When a Zn atom (bonded to 4 O; 3.72 Å from the defect) at an O vacancy holding two H (charge +2; as one H on metal and a hydroxyl; the missing O was bonded to 3 In and 1 Zn; nearest metals In at 2.0 Å, Zn at 2.3 Å, In at 2.4 Å, In at 2.8 Å and Zn at 2.8 Å) in amorphous mixed oxide of indium, gallium and zinc in the atomic proportions 2:1:3 is calculated with HSE06 on r2SCAN geometries (remark: such values missed their lab check; a learned potential made the glass), the C_Q (e²qQ/h) of ⁶⁷Zn is 43.5 MHz.